Within r²SCAN+U, WBaF6 [C2/m] is found to have a mass per unit volume of 5.79 g/cm3.

Ag3CaBa [Cmcm] was studied in r2SCAN, where its elastic constant C44 equals 17.9 GPa, its elastic constant C55 equals 20.0 GPa and its elastic constant C66 equals 16.4 GPa.

Within r²SCAN+U+rVV10, Fe2K2Br7 [P-1] is found to have an electron effective mass at 10° from the normal to the bc plane of 35 m_e and a conduction-band effective mass at 17° from [011] of 46 m_e.

Within r2SCAN, GaMgCa3 [Cmcm] is found to have an average Bader charge of Ca of 1.17 e, an average Bader charge of Mg of -1.16 e and an average Bader charge of Ga of -2.34 e.

L10 PdCo was studied in r2SCAN, where its worst-axis ρ0λ equals 8.62 ×10⁻¹⁶ Ω m² and its charge-current spin polarization Pj equals 36 %.

CuFeSc2C [P4/mmm] was studied in r2SCAN, where its plasma energy ħω_p equals 2.91 eV, its RMS Fermi velocity equals 3.82 ×10⁵ m/s, its ρ0λ product equals 23.8 ×10⁻¹⁶ Ω m², its smallest principal plasma frequency equals 2.77 eV, its maximum plasma frequency equals 3.16 eV and its ρλ product along the best axis equals 20.9 ×10⁻¹⁶ Ω m².

Ba2YInO5 [Cmc21] was studied in r²SCAN shifted to the HSE06 gap, where its refractive index in the long-wavelength limit equals 1.96, its electronic contribution to the dielectric constant equals 3.83, its index of refraction n for 589 nm light equals 2.00, its long-wavelength Δn equals 0.044, its birefringence Δn at 589 nm equals 0.049 and its Abbe value equals 32.

Within r²SCAN+rVV10, PbK2Cl4 [Pbam] is found to have an energy spacing of the two uppermost valence bands of 0.32 eV.

Within r2SCAN, Tc3FeO12 [R3c] is found to have a mean Bader basin volume V_Bader of Fe of 7.4 Å3, a mean Bader basin volume V_Bader of Tc of 11.3 Å3 and a mean Bader basin volume V_Bader of O of 17.9 Å3.

Within r2SCAN, Pt2IrSc5 [Pbam] is found to have a formation enthalpy of -1.02 eV/atom.

Within r2SCAN, Ca4AuInN2 [Amm2] is found to have a distance between the nearest calcium and nitrogen atoms of 2.37 Å and a distance between the nearest gold and indium atoms of 2.77 Å.

Within r2SCAN, Hf6IrSe2 [P-62m] is found to have a bare Drude plasma energy of 3.55 eV, a minimum unscreened plasma energy over polarizations of 1.81 eV, a lowest plasmon energy ħω_pl of 20.13 eV, a −Re(ε)/Im(ε) at a wavelength of 633 nm of 0.14, a solar absorptance of an opaque sample of 40 % and a T_lum (film thickness 10 nm) of 20 %.

Within r2SCAN, ZnNbSc2 [P4/mmm] is found to have a hyperbolic spectral bandwidth Δ(ħω) of 0.00 eV and a mean ε2 over 800–2500 nm (interband only, no Drude term) of 39.

Mn3Cr(PO4)6 [R3] was studied in HSE06, where its theoretical band gap equals 1.04 eV.

Within r2SCAN, Au3Pd12V [P4/mmm] is found to have a vanadium 3d density of states at the Fermi energy per eV per vanadium atom of 1.68, a palladium 4d density of states at the Fermi energy per eV per palladium atom of 1.21 and a gold 5d density of states at the Fermi energy per eV per gold atom of 0.28.

Within r2SCAN, PtRh2Mg3 [Cmmm] is found to have an elastic shear modulus of 63.6 GPa, a Young's modulus E of 164 GPa, a negative ratio of transverse to axial strain of 0.29, a mass per unit volume of 8.79 g/cm3, a B of 131 GPa and an elastic anisotropy (universal index) of 0.65.